Computed values

compound & symmetry & case & theory & median phonon group velocity (heat-carrying modes, minimum-κ direction) [km s⁻¹] & median lifetime of phonons carrying heat along the worst-conducting direction [ps] \\
\hline
Ga2SeS & P-3m1 & at 300 K & r2SCAN+rVV10 & 1.3 & 81 \\